{"compound": "Be₃SrO₄", "space_group": "P-62c", "method": "HSE06 with spin-orbit coupling where it matters, averaged at 300 K, over all directions", "average hole effective mass (HSE06) [m0]": 1.90}